CaY2Al9 (space group R-3m), W substituting for Ca, 1 in 4 by BEEF-vdW -> density of states within about 0.4 eV of the Fermi level 0.495 states/eV per atom